Computed values

CaMg3Zn (P21/m, no. 11), (0 1 0) face, d_slab = 6.4 Å by r2SCAN+D3(BJ) => work function Φ 3.3 eV
cubic Fe3O4, Br_O defect, 1 in every 16 substituted by DFT (r2SCAN) => lattice parameter a 8.574 angstrom, average bond length at the dopant site (4 nearest neighbors) 2.538 angstrom, relative change in mean atomic volume 4.452 %